gaseous GeMe3(NHMe), name: trimethyl(methylamino)germane | PBE0-D3(BJ)//ωB97X-D3(BJ) (remark: not checked against measurements) | vertical ionization energy: 8.14 eV | adiabatic ionization energy: 7.52 eV
isolated system of one neutral beryllium atom and one neutral krypton atom, lowest electronic state found, the interaction energy over the bare nuclei's repulsion | scalar-relativistic r2SCAN (remark: not checked against measurements) | screening function (2.4 Å apart): 0.000781 | screening function (2.6 Å apart): 0.000537 | screening function (2.8 Å apart): 0.000357 | screening function (3 Å apart): 0.000228 | screening function (3.25 Å apart): 0.000119 | screening function (3.5 Å apart): 5.52e-05